Calculated properties

Cu_Al at the (101)[010] symmetric tilt grain boundary in θ-CuAl2, one antisite atom per 0.92 nm² by RPBE (remark: not checked against measurements; a lower structure of the clean boundary exists) → segregation energy from a substitutional site in bulk CuAl2 (negative if bound) (most stable site) -0.48 eV